Simulation summary

Task: estimate the RPBE result for a (001) slab of Nb7B4C4 (Immm) (remark: on (001), O next to Nb, H to C and Nb).
Answer: activation barrier Ea for dissociating gaseous H2O on the surface, calculated with the RPBE functional 0.43 eV, ΔE‡(H2O* dissociation, RPBE) 0.69 eV and RPBE transition-state energy for H2O dissociation 0.432 eV